{"compound": "Os", "space_group": "P63/mmc, No. 194", "system": "vacancy-mediated niobium diffusion, occupying the Os lattice site, associated with a missing Os atom", "method": "optB86b-vdW on r²SCAN geometries", "remark": "not checked against measurements", "migration barrier (within the (001) plane) [eV]": 3.06, "upper bound on the migration barrier (in all three dimensions) [eV]": 3.17, "top of the highest hop in which the guest moves (above the lowest guest-vacancy pair) [eV]": 2.04, "solute-vacancy binding energy (positive if they attract) [eV]": 0.14}
{"compound": "Dy2O3", "space_group": "Ia-3, No. 206", "system": "cobalt interstitial (Co_i)", "method": "r²SCAN with HSE06 band edges", "remark": "a lower state may be missing; less sure for a partly filled d or f shell; a charge may not be stable; an unsure finite-size correction; the carriers may be the host's own; the host's gap may be too narrow", "transition level above valence band (+4/+3) [eV]": 0.28, "transition level below conduction band (+4/+3) [eV]": 5.17}
{"compound": "amorphous mixed oxide of indium, gallium and zinc in the atomic proportions 2:1:3", "system": "O atom (bonded to 1 In, 1 Ga and 2 Zn at 1.89 to 2.31 Å), quenched structure 7, no defects", "method": "r2SCAN", "remark": "such values missed their lab check; a learned potential made the glass", "quadrupole coupling C_Q of ¹⁷O [MHz]": -2.02, "field-gradient asymmetry η": 0.64}
{"compound": "gas-phase dissociative ionization e⁻ + Cr(CO)4(SMe2) → Cr(CO)3(SMe2) + CO⁺ + 2 e⁻", "method": "B2GP-PLYP-D3(BJ)//ωB97X-D3(BJ)", "remark": "not checked against measurements", "thermochemical threshold energy at 0 K [eV]": 15.95}
{"compound": "zb-ZnS(110) with one H2S per outermost Zn, 1/3 dissociated into SH + H", "system": "F atom (in F5W; bonded to W; F-W 1.88 Å) of the adsorbed product of the step S-H* + WF6 → S-WF5* + HF, adsorbed at an areal density of 0.82/nm²", "method": "r²SCAN on r²SCAN+rVV10 geometries", "remark": "the surface is metastable, as it has a lower form; the product may have lower forms", "Bader charge of F (ground state) [e]": -0.60}
{"compound": "unsupported (101) nanosheet comprising 8 cationic layers of orthorhombic Pca21-HfO2", "system": "polar axis along c, 1×2 cell, F⁻ adsorption on the positive face and F-for-O substitution on the negative face, 3 of each per 73 Å² cell", "method": "one-shot HSE06 on r²SCAN+rVV10 orbitals and geometries", "remark": "not checked against measurements; includes the effect of the field from its faces' net charge; the bare film is only metastable", "energy change from the bare film (per pair of charges put on the faces, taking up HF and giving off H2O, negative if favorable) [eV]": -3.354}
{"compound": "In-Zn-O in the amorphous phase (In:Zn at. ratio 1:5)", "system": "Zn atom (bonded to 4 O; 2.39 Å from the defect) at two interstitial H from a split H2 (charge 0; as one H on metal and a hydroxyl; the metals nearest to either H are Zn at 1.7 Å, Zn at 1.7 Å, Zn at 2.3 Å, Zn at 2.4 Å and Zn at 2.6 Å)", "method": "r2SCAN", "remark": "such values missed their lab check; a learned potential made the glass", "quadrupole coupling C_Q of ⁶⁷Zn [MHz]": 19.2, "field-gradient asymmetry η": 0.13}
{"compound": "Ti", "space_group": "P63/mmc, No. 194", "system": "vacancy-mediated osmium diffusion, occupying the Ti lattice site, associated with a missing Ti atom", "method": "PBEsol on r²SCAN geometries", "remark": "the same calculation in r2SCAN missed its lab check on differences between solutes; a lower path may be missing", "activation energy of diffusion with equilibrium vacancies [eV]": 2.83, "activation energy of diffusion at a fixed vacancy concentration [eV]": 0.61}